Crystal & Case & Functional & Remark & a$_{iso}$(⁹¹Zr) [MHz] \\
\hline
m-ZrO$_2$ & $\mathrm{N_{O}}$-$\mathrm{F_{O}}$ complex, charge -1, spin 1/2, on the O site with 4 Zr at a mean 2.21 Å and the O site with 3 Zr at a mean 2.09 Å, about C1 symmetry, nucleus: Zr with 7 O at 2.08 to 2.26 Å, 3.24 Å from the atom with the most spin & HSE & hardly checked against measurements for such a metal; much of the isotropic part may be the PAW potential's error; the isotropic part is numerically unsure by about 3 MHz; the orbital term is left out, and may be large; the isotropic part lacks core polarization & 33.2 \\